Simulation summary

DFT (r2SCAN) predicts that orthorhombic strontium tetraborate (010) (Pmn2$_{1}$) (terminated by 2 O, with 2 B and SrO beneath) has a Δz of surface O (positive away from the slab center) of -0.10 angstrom.
DFT (r2SCAN) predicts that 3R delafossite CuO$_{2}$Y has a heat of formation of -2.6 eV per atom.
DFT (r2SCAN) predicts that trigonal ordered Ge$_{0.5}$Si$_{0.5}$O$_{2}$ (01$\bar{1}$1) (P3$_{1}$21) (terminated by a half layer of GeO$_{2}$, with GeO$_{2}$ and Si beneath) has a surface energy of 1.4 J/m^2.
r2SCAN+rVV10 predicts that tetragonal MnSn$_{4}$Te$_{5}$ (110) (I4) (Te-terminated, with Sn beneath, from the bulk band edges) has an ionization energy of 4.2 eV.
r2SCAN+rVV10 gives rhombohedral EuGa$_{2}$I$_{6}$ (R3) a calculated bandgap of 1.0 eV.
hybrid DFT (HSE06) predicts that BaS2F10 (C2/c) has a calculated monolayer bandgap E$_{g}$ of 6.56 eV.
DFT (r2SCAN) gives monoclinic strontium gallate (100) (P2$_{1}$/c) (O-terminated, with O and Ga beneath) a Δz of surface O (positive away from the slab center) of -0.29 angstrom.
hybrid DFT (HSE06) predicts that tetragonal O$_{19}$Y$_{2}$Zr$_{8}$ (001) (P$\bar{4}$m2) (O-terminated, with Y beneath, from the bulk band edges) has an electron affinity χ of 4.9 eV.
DFT (r2SCAN) gives a disordered solid solution of Sc$_{0.25}$Ti$_{0.75}$Pd$_{2}$In (Fm$\bar{3}$m) a ⟨d$_{NN}$(Sc–Pd)⟩ of 2.85 angstrom and a ⟨d$_{NN}$(Ti–Pd)⟩ of 2.77 angstrom.
r2SCAN+rVV10 gives cubic As$_{4}$Se$_{8}$Si (311) (F$\bar{4}$3m) (terminated by a half layer of Se, with Si and 2 As beneath, from the bulk band edges) an electron affinity χ of 4.6 eV.
r2SCAN with HSE06 band edges predicts that F on O's site in Li5TaO5 (C2/m) (site 4i at 0.16 0 0.82, in the growth that favours it most) (remark: further charges may be stable) has a formation energy (charge +1, Fermi level at VBM) of -3.43 eV and a formation energy (charge 0, Fermi level at VBM) of 1.05 eV.
CCSD(T) embedded in RPA+ predicts that the O–vacancy pair moving on the N sublattice in β-silicon nitride (2+ charge state) (remark: At the highest saddle the closed shell isn't the lowest electronic state; A doubles amplitude reaches 0.16, so one determinant may be a poor start; this method missed its lab check) has an energy barrier to migration along [0 0 1] of 5.29 eV.